Gd:HfO2 in the antipolar Pbca phase, 6.25 cation% Gd, with compensating V_O on 1.56% of O sites, clamped to the polar phase's (001) plane at -1% biaxial strain, in its own lowest orientation, one quasi-random Hf30Gd2O63 cell by r2SCAN+rVV10 -> volume per cation site 33.08 Å³, mean in-plane stress (positive if tensile) -3.8 GPa
Ba-doped polar orthorhombic Hf0.5Zr0.5O2 (Pca2₁) with Ba on 3.12% of cation sites and charge-compensating vacancies on 1.56% of O sites, (111) film at -1% biaxial strain, one quasi-random Zr16Hf15BaO63 cell, lowest unconstrained path found for polarization reversal in 32 formula units by r2SCAN+rVV10 -> volume per cation site (at the transition state) 33.73 Å³, theoretical band gap (at the transition state) 4.3 eV